Calculated properties

the gas-phase reaction Zr(NH2)2(NMe2)2 → Zr(NH2)2(NMe2) + NMe2 was studied in PBE0-D3(BJ), where its reactant Zr-N distance to the leaving group equals 2.043 Å, its total Wiberg-Mayer bond order to the leaving ligand equals 0.95, its inverse compliance constant of the breaking bond equals 273 N/m, its Bader charge of the leaving ligand in the reactant equals -0.59 e and its vertical electronic dissociation energy (unrelaxed fragments) equals 387 kJ mol⁻¹.